Formula & Theory & Remark & Γ$_{ex}$ per path for adatom exchange with a surface atom at 25 °C [s⁻¹] & Γ$_{ex}$ per path for adatom exchange with a surface atom at 100 °C [s⁻¹] & Γ$_{ex}$ per path for adatom exchange with a surface atom at 250 °C [s⁻¹] & Γ$_{ex}$ per path for adatom exchange with a surface atom at 400 °C [s⁻¹] \\
\hline
Pt/Cu(100) (single adatom) & transition-state theory on r2SCAN+rVV10 & this method missed its lab check on barriers; the prefactor is assumed, and may be tenfold off & 0.064 & 34 & 45000 & 2.4e+06 \\